DFT results

cubic Fe4NaSb12 in Im-3 by DFT (r2SCAN) -> net magnetization 0.00 Bohr magnetons per atom
triclinic Cu4MnC2S2 in P1 by r²SCAN+rVV10 -> net magnetization 0.01 Bohr magnetons per atom
orthorhombic ZrNi2S4 in Cmmm by r²SCAN+rVV10 -> net magnetization 0.00 Bohr magnetons per atom
orthorhombic Al4CaAs4S in Amm2 by DFT (r2SCAN) -> net magnetization 0.00 Bohr magnetons per atom
tetragonal TbBa5Te3 in I4/mmm by DFT (r2SCAN) (remark: 4f moments left out; the magnetic order is undecided) -> net magnetization 0.01 Bohr magnetons per atom
tetragonal Ti3Fe2N3 in I4/mmm by DFT (r2SCAN) (remark: the magnetic order is undecided) -> net magnetization 0.00 Bohr magnetons per atom
orthorhombic Mn2CoS3 in Pmmn by r²SCAN+rVV10 -> net magnetization 0.00 Bohr magnetons per atom
Fe16Al4Ge3O32 in P1 by hybrid DFT (HSE06) (remark: the magnetic order is undecided) -> net magnetization 1.13 Bohr magnetons per atom
orthorhombic Ta2Zr5La3 in Pmmn by DFT (r2SCAN) -> net magnetization 0.00 Bohr magnetons per atom
TiVMoSe5 in Pmn21 by r²SCAN+rVV10 -> net magnetization 0.00 Bohr magnetons per atom
Ba3YWAs5 in P-62m by DFT (r2SCAN) -> net magnetization 0.00 Bohr magnetons per atom
tetragonal Pd8CoSe8 in P-4 by DFT (r2SCAN) (remark: the magnetic order is undecided) -> net magnetization 0.00 Bohr magnetons per atom
SrOs2As2 in I4/mmm by DFT (r2SCAN) -> net magnetization 0.00 Bohr magnetons per atom
Ni3MoO6 in C2 by r²SCAN+U -> net magnetization 0.00 Bohr magnetons per atom
hexagonal SnTiSc2O6 in P6_3/mcm by r²SCAN+rVV10 -> net magnetization 0.00 Bohr magnetons per atom
tetragonal AlCo4Mn2Si in P4/mmm by DFT (r2SCAN) -> net magnetization 1.13 Bohr magnetons per atom
monoclinic PtZr2Sb4 in C2/m by r²SCAN+rVV10 -> net magnetization 0.00 Bohr magnetons per atom
rhombohedral MoNaO2 in R-3m by DFT (r2SCAN) -> net magnetization 0.00 Bohr magnetons per atom
trigonal In4Si in P-3m1 by DFT (r2SCAN) -> net magnetization 0.00 Bohr magnetons per atom
tetragonal InBa2F7 in P4/mbm by DFT (r2SCAN) -> net magnetization 0.00 Bohr magnetons per atom
tetragonal Al2MnLa2SrO9 in I4/mmm by hybrid DFT (HSE06) -> net magnetization 0.00 Bohr magnetons per atom
Y2ScN3 in C2/m by DFT (r2SCAN) -> net magnetization 0.00 Bohr magnetons per atom
tetragonal HfGe4Bi5 in P4/mmm by r²SCAN+rVV10 -> net magnetization 0.00 Bohr magnetons per atom
trigonal Fe2P2O7Cl2 in P-3 by r²SCAN+U -> net magnetization 0.00 Bohr magnetons per atom